Computed values

HfCl4 adsorbed on a full inhibitor layer of trimethoxy(propyl)silane (bound by Si(nPr)(OMe)3 + H* → SiC5H13O2* + CH4O; 2.8 per nm²) on non-crystalline SiO$_2$ with 4.1 surface OH groups per square nanometer (A = 1.45 nm², P = 10 Pa) was studied in transition-state theory on rev-vdW-DF2//r²SCAN+rVV10 (remark: not checked against measurements; one patch of a glass that a learned potential made; the slab has a lower form; with estimated vibrations), where its log₁₀ of the equilibrium fractional surface coverage of the undissociated molecule at 250 °C, reactions excluded equals -7.3.
Within transition-state theory on rev-vdW-DF2//r²SCAN+rVV10, tetrakis(dimethylamido)hafnium adsorbed on a full inhibitor layer of acetic acid (bound by AcOH → C2H3O2* + ½ H2; 7.6 per nm²) on bare Ru(0001) (1.57 nm² cell, gas at 10 Pa) (remark: not checked against measurements; with estimated vibrations) is found to have a log₁₀ of the equilibrium fractional surface coverage of the undissociated molecule at 250 °C, reactions excluded of -11.4.
Tricarbonyl(1,3-cyclohexadiene)ruthenium adsorbed on a full inhibitor layer of butanethiol (bound by BuSH → C4H9S* + ½ H2; 5.6 per nm²) on TiN (100), bare (A = 1.78 nm², P = 10 Pa) was studied in transition-state theory on optB88-vdW//r²SCAN+rVV10 (remark: not checked against measurements; its electronic state is in doubt; the reference layer relaxed to a lower form; with estimated vibrations), where its log₁₀ of the equilibrium fractional surface coverage of the undissociated molecule at 250 °C, reactions excluded equals -9.8.
Within transition-state theory on ωB97M-V//r²SCAN+rVV10, H2O adsorbed on a full inhibitor layer of hexafluoroacetylacetone (enol) (bound by Hhfac + NH2* → C5HO2F6* + NH3; 1.7 per nm²) on amorphous Si3N4 with 4.3 NH2 and 4.3 NH per nm² (1.16 nm² cell, gas at 10 Pa) (remark: r2SCAN+rVV10 missed its lab check on layers' densities and losses; one patch of a glass that a learned potential made; the slab has a lower form) is found to have a log₁₀ of the equilibrium fractional surface coverage of the undissociated molecule at 250 °C, reactions excluded of -8.4.
Bis(tert-butylimido)bis(dimethylamido)molybdenum adsorbed on a full inhibitor layer of 3-hexyne (bound by hexyne → C6H9* + ½ H2; 3.4 per nm²) on W(110) (clean surface) (A = 1.48 nm², P = 10 Pa) was studied in transition-state theory on optB88-vdW//r²SCAN+rVV10 (remark: not checked against measurements; its electronic state is in doubt; with estimated vibrations), where its log₁₀ of the equilibrium fractional surface coverage of the undissociated molecule at 250 °C, reactions excluded equals -6.3.
Within transition-state theory on HSE06-D3(BJ)//r²SCAN+rVV10, Mo(CO)6 adsorbed on a full inhibitor layer of hexafluoroacetylacetone (enol) (bound by Hhfac + OH* → C5HO2F6* + H2O; 2.7 per nm²) on non-crystalline Al$_2$O$_3$ with 7.2 surface OH groups per square nanometer (A = 1.11 nm², P = 10 Pa) (remark: not checked against measurements; one patch of a glass that a learned potential made; the slab has a lower form; with estimated vibrations) is found to have a log₁₀ of the equilibrium fractional surface coverage of the undissociated molecule at 250 °C, reactions excluded of -9.1.
Within transition-state theory on rev-vdW-DF2//r²SCAN+rVV10, (dimethylamino)trimethylsilane adsorbed on non-crystalline HfO$_2$ with 6.7 surface OH groups per square nanometer (A = 1.19 nm², P = 10 Pa) (remark: not checked against measurements; one patch of a glass that a learned potential made) is found to have a log₁₀ of the equilibrium fractional surface coverage of the undissociated molecule at 250 °C, reactions excluded of -7.8.